| Formula | Symmetry | Case | Method | Remark | Result |
|---|---|---|---|---|---|
| rhombohedral InSe | - | point defect Al_In (site 2 of 2), on 1 of 14 sublattice sites | r2SCAN+D3(BJ) | - | lattice parameter a 3.999 Å; unit-cell edge length c 25.42 Å; average distance from the impurity site to the 4 nearest atoms 2.495 Å; volume change per atom -1.068 % |
| monoclinic La5YIn6 | #12 | point defect V_La^{0} (site 1 of 3), pure-element reservoirs, 24-atom supercell | r²SCAN | - | E_form 1.98 eV |
| orthorhombic BaSr2O3 (100) | #71 | thickness t = 3.7 Å | HSE06 | - | average nearest-neighbor distance 2.303 Å; slab thickness between the outermost nuclei 2.072 Å; minimum nearest-neighbour distance 2.278 Å |
| monoclinic TiCu6Al6 | #12 | point defect V_Cu^{0} (site 1 of 2), pure-element reservoirs, 26-atom supercell | HSE06 | doubtful: it includes the strain energy of another functional's geometry | E_form 1.20 eV |
| monoclinic TiHf2TaSe8 | #10 | point defect Te_Se (site 2 of 4), on 1 of 16 sublattice sites | r2SCAN+D3(BJ) | - | lattice parameter a 6.327 Å; cell length b 3.652 Å; unit-cell edge length c 12.46 Å; average distance from the impurity site to the 3 nearest atoms 2.800 Å; volume change per atom 1.665 % |
| tetragonal CaSc4Zn5 (101) | #123 | thickness t = 13.2 Å | LDA | - | workfunction 3.53 eV |
| ZrPd5Ag2 | I4/mmm | neutral H interstitial, 32-atom cell | r²SCAN | - | average DOS within approximately ±0.4 eV of the Fermi level 0.331 states/eV per atom |
| tetragonal AuAg2SiSe4 | #121 | - | HSE06 | - | average DOS within approximately ±0.4 eV of the Fermi level 0.425 states/eV per atom |
| Zr2Pt2S3Se5 | Pm | - | rev-vdW-DF2 | - | cell volume per atom 22.1 Å3/atom |
| In2SnTeO8 | Cmmm | (010) surface, 10.5 Å film | PBEsol | - | surface energy 0.56 J/m2 |
| tetragonal Hf4CuGa | #124 | - | PBEsol | - | lowest zone-center optical phonon frequency (negative if imaginary) 71.05 1/cm |
| monoclinic HfTiSe3Te | #6 | point defect V_Se^{0} (site 2 of 3), 24 atoms/cell | r2SCAN+D3(BJ) | - | average DOS within approximately ±0.4 eV of the Fermi level 0.484 states/eV per atom |
| monoclinic In4Al2N5As | #8 | point defect V_N^{0} (next to 4 In), pure-element reservoirs, 36-atom supercell | r²SCAN | - | E_form 1.73 eV |
| tetragonal CoGe2 (101) | #140 | thickness t = 3.8 Å | r²SCAN | - | surface energy 1.00 J/m2 |
| monoclinic SrCaSn2Te4 | #10 | point defect Bi_Sn (site 1 of 2), on 1 of 8 sublattice sites | PET-OMat-S (machine-learned potential) | - | energy of substitution 0.88 eV |
| Nb2Au | - | (100)-oriented film, with a thickness of about 8 Å | AM05 | doubtful: the average over energy may be far from the value at the Fermi level itself, and can even change the other way | average DOS within approximately ±0.2 eV of the Fermi level 0.764 states/eV per atom |
| V2FeNiSn2 | I-42d | (110) surface, 4.1 Å film | PBEsol+DMFT | - | theoretical band gap 0.00 eV |
| YRhPO | P4/nmm | (100) surface, 3.9 Å film | PBEsol | - | surface energy 1.33 J/m2 |
| D03 Mn3Si | - | point defect Lu_Mn (next to 8 Mn), on 1 of 24 sublattice sites | PBEsol | doubtful | lattice parameter a 5.628 Å; average distance from the impurity site to the 8 nearest atoms 2.542 Å; volume change per atom 3.459 % |
| MgYGe | I4/mmm | Sb substituting for Ge, 1 in 10 | TM | - | average DOS within approximately ±0.4 eV of the Fermi level 0.339 states/eV per atom |
| Hf2TaS3Se3 | - | V substituting for Ta in a sheet, 14.3% V | r²SCAN | - | average DOS within approximately ±0.4 eV of the Fermi level 0.392 states/eV per atom; spin polarisation near the Fermi level 2.22 %; net spin magnetization integrated over the cell 2.449 μ_B; maximum spin magnetic moment on a single atom 2.232 μ_B |
| TaV3Te8 | P-6m2 | - | HISS | doubtful: the cells may be in different spin or electronic states, so their differences needn't come from the stated change | maximum spin magnetic moment on a single atom 1.617 μ_B |
| TaNbV2N4 | P-6m2 | F substituting for N (next to 3 Ta and 3 V), 1 in 16 | r²SCAN | doubtful | lattice parameter a 2.904 Å; unit-cell edge length c 10.81 Å; average distance from the impurity site to the 6 nearest atoms 2.279 Å; volume change per atom 2.637 % |
| B2 TiRu | #221 | point defect Cd_Ti, on 1 of 16 sublattice sites | r²SCAN | - | lattice parameter a 3.074 Å; average distance from the impurity site to the 8 nearest atoms 2.745 Å; volume change per atom 0.715 % |